Computed values

Q: What does DD-r²SCAN give for an Os atom occupying a Si lattice site in alpha-quartz SiO2 (total magnetic moment 2 μB for q = 0 and 3 μB for q = -1, metastable configuration at q = 0) (remark: a lower electronic state was found; such barriers missed their lab check, and real ones can be far lower)?
A: The height of the crossing point above the initial-state minimum in the configuration coordinate diagram, electron capture at q = 0 is 1.92 eV and the Marcus barrier for electron capture in charge state 0 is 1.60 eV.